r2SCAN+rVV10 gives a free-standing (111) film of 5 cation layers cut from monoclinic (P21/c) HfO2 (with 3 NH3 taken up on each face per 49 Å² cell) (remark: not checked against measurements; sensitive to the arrangement of H) an absolute vacuum-level difference between the two surfaces of 0.01 eV and an ionization energy shift with respect to the bare film (referenced to the bulk band edge, average of both faces) of -2.88 eV.

PBEsol on r2SCAN+rVV10 geometries gives a slab model of the monoclinic ZrO2 (011) surface (P21/c, free-standing, 8 cation layers) (1 H2O(ads) per side per cell, cell area 38 Å²) (remark: not checked against measurements; sensitive to the arrangement of H) an absolute vacuum-level difference between the two surfaces of 0.00 eV.